O-transfer step from adsorbed OBO to the Ru(101̄5) surface, OBO* → BO* + O* by rev-vdW-DF2 → dTS(B-O), breaking bond 2.06 Å, abs(ν_imag) at the TS, rigid slab 272 cm-1, q_ads(TS), net Bader charge -1.06 e, zero-point energy correction to the forward activation energy -0.04 eV